Computed values

IrIn6 [P4/mmm, #123], +3% isotropic strain within the (110) plane | HSE06 | density of states N(E) averaged over approximately EF ± 0.2 eV 0.397 states/eV per atom | ⟨σ∥⟩ (tension positive) 1.693 GPa
anti-ThCr2Si2-type La2BiO2, +1.6% isotropic strain within the (001) plane | revTPSS | density of states N(E) averaged over approximately EF ± 0.2 eV 0.164 states/eV per atom